crystal, symmetry, system, theory, remark, result
zinc-blende BP, F-43m, "interstitial O, neutral, 1e20 defects/cm³", HSE06 (partly with r2SCAN force constants) + T-matrix and Boltzmann transport, "the same calculation in r2SCAN missed its lab check; from a small supercell, whose images affect the defect strongly", "lattice thermal conductivity (T = 300 K, boundary mean free path Λb = 20 nm) 29.7 W/(m·K); lattice thermal conductivity (T = 300 K, boundary mean free path Λb = 100 nm) 73.0 W/(m·K); lattice thermal conductivity (T = 300 K, boundary mean free path Λb = 1000 nm) 138 W/(m·K)"
AlN(0001) with θ(NH2) = 0.75 and θ(NH3) = 0.25 per top-layer Al atom, -, "pyridine adsorbed, 1.00 nm² surface unit cell", transition-state theory on HSE06-D3(BJ)//r2SCAN+rVV10, not checked against measurements; the polar slab has an unscreened field, Arrhenius parameter Ea of molecular desorption at 250 °C 0.41 eV; log10 of the rate constant for non-dissociative desorption in s⁻¹ at 150 °C 10.9; log10 of the rate constant for non-dissociative desorption in s⁻¹ at 250 °C 11.9; log10 of the rate constant for non-dissociative desorption in s⁻¹ at 350 °C 12.5; log10 of the rate constant for non-dissociative desorption in s⁻¹ at 450 °C 12.9
amorphous InGaZnO_x (In/Ga/Zn molar ratio 1/3/2), -, "O atom (bonded to 1 In, 1 Ga and 1 Zn at 1.83 to 2.06 Å), defect-free quenched configuration #3", r2SCAN, such values missed their lab check; a learned potential made the glass, ¹⁷O C_Q 4.73 MHz; asymmetry parameter η of the electric field gradient tensor 0.65
gas-phase reaction Al(EtCp)(CH3)2 → AlH(CH3)2 + cyclo[C(CHCH3)CHCHCHCH], -, -, r2SCAN+rVV10//PBE0-D3(BJ), the same calculation in ωB97M-V missed its lab check, ΔrH(298 K) 183.0 kJ mol⁻¹
PtAl, P2_13, 0.2 at% Al above stoichiometry, r2SCAN + dilute-defect thermodynamics, this method missed its lab check on diffusion in compounds, "Q_eff (E_f + Em) for diffusion via Al vacancies at 300 °C 3.91 eV; Q_eff (E_f + Em) for diffusion via Pt vacancies at 300 °C 2.74 eV; effective activation energy for diffusion via the Al antisite-vacancy pair at 300 °C (formation + migration) 2.76 eV; effective activation energy for diffusion via the Pt antisite-vacancy pair at 300 °C (formation + migration) 7.73 eV; Ea = E_f + Em for diffusion by the Al interstitial mechanism at 300 °C, effective value 4.04 eV; Ea = E_f + Em for diffusion by the Pt interstitial mechanism at 300 °C, effective value 6.30 eV"
hydroxylated α-Al2O3(0001) with 15.3 bridging OH/nm², -, "reaction O-H* + Al(OiPr)3 → O-Al(OiPr)2* + iPrOH (first ligand exchange), surface cell area 1.37 nm²", r2SCAN+rVV10, not checked against measurements, precursor-state adsorption energy before reaction (negative = bound) -3.02 eV; E_rxn at the most stable site found (separated products vs. separated reactants) -2.09 eV
wurtzite AlN with Lu on 16.7% of the cation sites, -, "(0001) film at +1% biaxial strain, one quasi-random Al40Lu8N48 cell", r2SCAN+rVV10, this method missed its lab check, electromechanical coupling factor kt² 14.2 %
"polar o-phase ZrO2 with Ce replacing 12.5% of the cations plane by plane, in adjacent cation planes normal to its b axis", -, "stress: 0, cell: Zr28Ce4O64, polarization switching: homogeneous, path: via tetragonal", r2SCAN+rVV10, -, mean anion displacement relative to the cations 0.513 angstrom; effective charge per anion over the polarisation reversal path -1.96 e
reaction Mo((CH3)3CN)* → Mo(CH3C(CH2)(CH3)N)* + H* on Mo/N-terminated β-Mo2N(001), -, -, harmonic transition-state theory on RPBE//rev-vdW-DF2, the program warned about an electronic state, lg(k_fwd/s⁻¹) at 200 °C 2.4; lg(k_fwd/s⁻¹) at 300 °C 4.1; lg(k_fwd/s⁻¹) at 400 °C 5.3
adlayer of atomic Si on Si-terminated PtSi(011) (axes b < a < c), -, 1.58 nm² surface supercell, rev-vdW-DF2, -, "eΦ at an adsorbate coverage of 15.8 per nm² 4.58 eV; mean Bader partial charge summed over each adsorbate, at 15.8 adsorbates per square nanometer 0.13 e"
Si0.5Ge0.5(100)-(2×1) with one H per dimer atom, -, "etch step (*Si)2(*SiH)GeH + H2O2(g) → (*Si)2GeH(OH) + *SiH(OH) (H2O2 breaking the Ge-Si dimer bond), initial first coordination shell of one Ge: H at 1.54 Å and Si at 2.40, 2.41, 2.44 Å, in-plane cell area 1.22 nm²", r2SCAN+rVV10, one random arrangement of the alloy, new Ge–O bond length in the product 1.83 angstrom; new Si–O bond length in the product 1.62 angstrom
interstitial H in a non-crystalline In-Ga-Zn mixed oxide (In:Ga:Zn = 3:1:1 by moles of metal), -, "168-atom cell, configuration 8", r2SCAN + transition-state theory, "a learned potential made the glass; the activation energy is too high, to judge by measurements", log10 diffusion coefficient (cm²/s) of the defect with charge +1 at T = 100 °C -20.1; log10 diffusion coefficient (cm²/s) of the defect with charge +1 at T = 200 °C -16.0; log10 diffusion coefficient (cm²/s) of the defect with charge +1 at T = 300 °C -13.3; log10 diffusion coefficient (cm²/s) of the defect with charge +1 at T = 400 °C -11.3